Simulation summary

We ran r2SCAN+U on LiTi$_{2}$O$_{4}$ (P2/m) and found that its Ti 3d partial density of states at the Fermi level per eV per Ti atom is 0.19 and its O 2p partial density of states at the Fermi level per eV per O atom is 0.013.
When Sr3Ir4Zn4 (I-43m) is calculated with r²SCAN, the magnitude of C$_{Q}$(Zn) is 27.5 MHz and the frequency of the uppermost Zn NQR line is 8.26 MHz.
When MgSn$_{2}$ (Fddd) is calculated with r²SCAN, the ε$_{2}$ at 0.5 eV excluding the intraband (Drude) term is 137, the ε$_{2}$ at 0.75 eV excluding the intraband (Drude) term is 103, the ε$_{2}$ at 1 eV excluding the intraband (Drude) term is 69, the ε$_{2}$ at 1.25 eV excluding the intraband (Drude) term is 54, the ε$_{2}$ at 1.5 eV excluding the intraband (Drude) term is 48 and the ε$_{2}$ at 2 eV excluding the intraband (Drude) term is 34.
We ran HSE06 on I6Na2U (R-3) and found that its theoretical direct band gap is 2.66 eV.